According to DFT-PBEsol, Ba4Co4SiGe3 in #107 has a mean density of states in a window of roughly ±0.4 eV centred on E_F of 0.781 states/eV per atom and a BaCoSi–BaCoGe mixing energy (P4/nmm endmembers as reference) of -0.007 meV per atom.
According to DFT-r2SCAN, a neutral Te vacancy (next to 1 Mn and 2 Ti) in a sheet of Ti2MnTe6 (27-atom cell) has a mean density of states in a window of roughly ±0.4 eV centred on E_F of 0.415 states/eV per atom, a spin polarization ratio near the Fermi energy of 5.77 %, a M_tot per cell of 10.06 Bohr magnetons and a maximum local spin moment of 3.554 Bohr magnetons.
At the DFT-PBEsol level, MgZr3Sc3Sn in Pm shows a mean density of states in a window of roughly ±0.4 eV centred on E_F of 1.242 states/eV per atom, a VRH shear modulus G of 40.48 GPa, a Hill Young's modulus E_H of 103.7 GPa, a highest Γ-point phonon frequency of the simulation cell of 258.5 cm^-1, a MgZr6Sn–MgSc6Sn mixing energy (P-6m2 endmembers as reference) of 28.59 meV per atom and a Poisson's ratio from the Hill-averaged bulk and shear moduli of 0.281.
At the DFT (LDA) level, a gallium dopant on an aluminum site (site 1 of 3) in CuAl5 in #123 (1 of 20 replaced) shows a mean density of states in a window of roughly ±0.4 eV centred on E_F of 0.345 states/eV per atom.
According to r2SCAN-L, the neutral yttrium vacancy in YRh2As2 in #129 (simulation box of 30 atoms) has a mean density of states in a window of roughly ±0.4 eV centred on E_F of 0.595 states/eV per atom.
According to DFT-HSE06, Nb12SeS3 in #202 has a mean density of states in a window of roughly ±0.4 eV centred on E_F of 0.447 states/eV per atom.
At the DFT-r2SCAN level, the neutral titanium vacancy (next to 4 C and 2 N) in Ti5CN4 in #139 (simulation box of 50 atoms) shows a mean density of states in a window of roughly ±0.4 eV centred on E_F of 0.343 states/eV per atom.
At the DFT-r2SCAN level, Mg3Y3Au2Ag in #189 shows a mean density of states in a window of roughly ±0.4 eV centred on E_F of 0.734 states/eV per atom.
According to HSE12s, a neutral P vacancy (site 2 of 2) in Y8P3S4 in C2/m (30-atom cell) has a mean density of states in a window of roughly ±0.4 eV centred on E_F of 0.364 states/eV per atom.
According to DFT-PBEsol, Pt3Cu in C2/m has a mean density of states in a window of roughly ±0.4 eV centred on E_F of 1.080 states/eV per atom.
At the DFT-HSE06 level, a neutral native sulfur interstitial in Sc5PS4 in #71 (simulation box of 30 atoms) shows a mean density of states in a window of roughly ±0.4 eV centred on E_F of 0.348 states/eV per atom.
According to DFT-HSE06, a copper dopant on an iron site in ScFe4Ga in #216 (1 of 16 replaced) has a mean density of states in a window of roughly ±0.4 eV centred on E_F of 0.405 states/eV per atom, a spin polarization ratio near the Fermi energy of -24.89 %, a M_tot per cell of 39.56 Bohr magnetons and a maximum local spin moment of 3.047 Bohr magnetons.
According to DFT-r2SCAN, Pd2CuSn in #123 has a mean density of states in a window of roughly ±0.4 eV centred on E_F of 0.393 states/eV per atom.
At the DFT-r2SCAN level, a neutral Co-on-Si antisite in CaCo2SiP in I4mm (25-atom cell) shows a mean density of states in a window of roughly ±0.4 eV centred on E_F of 0.588 states/eV per atom.
At the HSE12s level, Pd substituting for Ir in Y2IrNiAl in Imm2 (25% Pd) shows a mean density of states in a window of roughly ±0.4 eV centred on E_F of 0.559 states/eV per atom.
At the HSEsol level, AlTe in #225 shows a mean density of states in a window of roughly ±0.4 eV centred on E_F of 0.308 states/eV per atom.